Simulation summary

LaYV2O8 (space group No. 119) | DFT-LDA | formation energy: -3.3 eV/atom